Computed values

Crystal & Symmetry & System & Functional & Remark & Result \\
\hline
α-TiPd & - & +2.25% [001]/[100] shear strain & r²SCAN+SOC & - & density of states N(E) averaged over approximately E$_F$ ± 0.2 eV 1.040 states/eV per atom; mean Fermi speed 3.220 10⁵ m/s; strain energy 0.791 meV atom⁻¹; shearing stress 0.792 GPa \\
rock-salt titanium nitride & - & - & DFT (LDA) & - & density of states N(E) averaged over approximately E$_F$ ± 0.2 eV 0.392 states/eV per atom; mean Fermi speed 7.416 10⁵ m/s \\
CaRh$_3$Ga$_2$ & P6/mmm & - & r²SCAN+SOC & doubtful & density of states N(E) averaged over approximately E$_F$ ± 0.2 eV 0.492 states/eV per atom \\
LaRuGe$_2$ & R$\bar{3}$m & using the LaNiGe$_2$ cell parameters & DFT (LDA) & - & density of states N(E) averaged over approximately E$_F$ ± 0.2 eV 0.578 states/eV per atom; mean Fermi speed 4.330 10⁵ m/s \\
NbWIrCu & Pmm2 & - & DFT (r2SCAN) & - & density of states N(E) averaged over approximately E$_F$ ± 0.2 eV 0.589 states/eV per atom; mean Fermi speed 4.487 10⁵ m/s; free-carrier plasma energy averaged over all directions 5.143 eV; orientation-averaged ρλ product 10.07 10⁻¹⁶ Ω m² \\
Ta$_2$NbMo$_3$ & P4/mmm & - & DFT-PBEsol & - & density of states N(E) averaged over approximately E$_F$ ± 0.2 eV 0.601 states/eV per atom; G$_H$ 90.63 GPa; VRH Young's modulus 241.8 GPa; single-crystal elastic constant C11 415.9 GPa; single-crystal elastic constant C12 155.3 GPa; single-crystal elastic constant C13 157.3 GPa \\
C15 ZrCo2 & Fd-3m & +1.6% uniaxial strain along [001] & DFT (r2SCAN) & - & density of states N(E) averaged over approximately E$_F$ ± 0.2 eV 1.223 states/eV per atom; free-carrier plasma energy averaged over all directions 3.840 eV; free-carrier plasma energy in the ab plane 3.822 eV; c-axis Drude plasma frequency 3.876 eV; orientation-averaged ρλ product 8.467 10⁻¹⁶ Ω m²; ρ$_{0λ}$ within the basal plane 8.622 10⁻¹⁶ Ω m² \\
L12 Pt$_3$Pb & Pm$\bar{3}$m & - & DFT (LDA) & - & density of states N(E) averaged over approximately E$_F$ ± 0.2 eV 0.294 states/eV per atom; mean Fermi speed 3.044 10⁵ m/s \\
InGa2BSb4 & Pm & +2% biaxial strain in the (001) plane & DFT-PBEsol & doubtful: the average over energy may be far from the value at the Fermi level itself, and can even change the other way & density of states N(E) averaged over approximately E$_F$ ± 0.2 eV 0.074 states/eV per atom \\
WAs$_2$ (tungsten diarsenide) & C2/m & (001) in-plane biaxial strain of -1% & optB86b-vdW & - & density of states N(E) averaged over approximately E$_F$ ± 0.2 eV 0.360 states/eV per atom \\
NbInO2 & R-3m & on the lattice of VInO2 & DFT (r2SCAN) & - & density of states N(E) averaged over approximately E$_F$ ± 0.2 eV 0.460 states/eV per atom; mean Fermi speed 3.667 10⁵ m/s \\
Mg3RhGa2 & Immm & -2% uniaxial strain along [100] & DFT (r2SCAN) & - & density of states N(E) averaged over approximately E$_F$ ± 0.2 eV 0.444 states/eV per atom \\
MoAgPt & I4mm & - & DFT (r2SCAN) & - & density of states N(E) averaged over approximately E$_F$ ± 0.2 eV 0.533 states/eV per atom; mean Fermi speed 5.615 10⁵ m/s; free-carrier plasma energy averaged over all directions 5.520 eV; free-carrier plasma energy in the ab plane 5.922 eV; orientation-averaged ρλ product 10.22 10⁻¹⁶ Ω m²; ρ$_{0λ}$ within the basal plane 8.874 10⁻¹⁶ Ω m² \\
ZrNbMo$_2$N$_4$ & Pmm2 & - & DFT (LDA) & - & density of states N(E) averaged over approximately E$_F$ ± 0.2 eV 0.302 states/eV per atom \\
In$_4$NPAs$_2$ & R3m & +1% strain applied along the [1$\bar{1}$00] axis & HISS & - & density of states N(E) averaged over approximately E$_F$ ± 0.2 eV 0.033 states/eV per atom; strain energy 0.555 meV atom⁻¹; uniaxial normal stress (compression negative) 0.778 GPa \\
Sn3SiGe4 & Cm & +1.5% uniaxial strain along [001] & DFT (r2SCAN) & - & density of states N(E) averaged over approximately E$_F$ ± 0.2 eV 0.071 states/eV per atom; strain energy 1.644 meV atom⁻¹; uniaxial normal stress (compression negative) 1.312 GPa \\
anti-ThCr2Si2-type La$_2$BiO$_2$ & - & +2.25% [001]/[100] shear strain & DFT (r2SCAN) & - & density of states N(E) averaged over approximately E$_F$ ± 0.2 eV 0.154 states/eV per atom; strain energy 0.864 meV atom⁻¹; shearing stress 0.520 GPa \\
NbW$_3$ & Immm & - & hybrid DFT (HSE06) & - & density of states N(E) averaged over approximately E$_F$ ± 0.2 eV 0.300 states/eV per atom \\
Sr$_2$Cu$_2$TiSe$_5$ & C2/m & - & DFT-PBEsol & - & density of states N(E) averaged over approximately E$_F$ ± 0.2 eV 0.216 states/eV per atom; G$_H$ 25.97 GPa; VRH Young's modulus 67.08 GPa; Poisson's ratio (Hill) 0.291; polycrystalline longitudinal sound velocity 3.954 km s⁻¹; isotropic aggregate V$_S$ 2.145 km s⁻¹ \\
PdPtTe$_2$ & Pmmm & - & LAK & - & density of states N(E) averaged over approximately E$_F$ ± 0.2 eV 0.132 states/eV per atom \\
Ca$_2$MnO$_3$ & Immm & - & PBEsol+SOC & - & density of states N(E) averaged over approximately E$_F$ ± 0.2 eV 0.165 states/eV per atom; maximum spin magnetic moment on a single atom 3.017 μ_B; largest magnitude of the atomic orbital moment μ$_L$ 0.027 μ_B \\
Sc3NiGa3Ge2 & P-62m & - & HSE12s+SOC & - & density of states N(E) averaged over approximately E$_F$ ± 0.2 eV 0.384 states/eV per atom \\
AuSnSb & F$\bar{4}$3m & - & rSCAN & doubtful & density of states N(E) averaged over approximately E$_F$ ± 0.2 eV 0.328 states/eV per atom \\
Lu5C & R-3m & - & SG4 & - & density of states N(E) averaged over approximately E$_F$ ± 0.2 eV 1.058 states/eV per atom \\